PBEsol run on hexagonal Mg5Sr (P6/mmm) finished: volume = 27.3 A^3/atom